When ZrPd2Au intermetallic (I4/mmm) is calculated with r2SCAN+SOC, the density of states within about 0.2 eV of the Fermi level is 0.322 states/eV per atom and the mean Fermi velocity is 5.920 10⁵ m/s.
When NbRh2Hg intermetallic (I4/mmm) ((001) biaxial strain, ε = -1%) is calculated with HSE06, the density of states within about 0.2 eV of the Fermi level is 0.339 states/eV per atom, the mean Fermi velocity is 7.073 10⁵ m/s, the energy relative to the unstrained cell is 2.226 meV/atom and the mean in-plane stress, positive in tension is -2.396 GPa.